DFT results

## BiInTe2 (R-3m)
HSE06 with spin-orbit coupling results
reciprocal-space spacing of the Weyl points (WPs) closest to the Fermi level with the HSE06 hybrid functional: 0.00 Å⁻¹
common logarithm of the number of conduction electrons per cubic centimetre at room temperature at the HSE06 level: 18.1